Calculated properties

compound & space group & system & theory & remark & result \\
\hline
ordered GaSe$_{0.5}$S$_{0.5}$ & P3m1, No. 156 & P3m1-type order, 0% pairs of dissimilar atoms & PBE+D3(BJ) & - & cell volume per atom 23.1 Å³/atom \\
Ba$_2$O$_8$YZn$_4$ & Cmmm, No. 65 & - & MACE-MPA-0 (machine-learned potential) & without LO-TO splitting & highest-frequency Γ mode without LO–TO splitting 530 cm^-1 \\
AlCaF$_6$Li & P-31c, No. 163 & -0.75% isotropic strain within the (0001) plane & DFT (PBEsol) & - & strain along the (0001) plane normal 0.740 % \\
ordered Zr$_{0.5}$Hf$_{0.5}$O$_2$ & P-4m2, No. 115 & -2% isotropic strain within the (001) plane & GW (G0W0 from PBEsol) & - & calculated E$_g$ 6.01 eV \\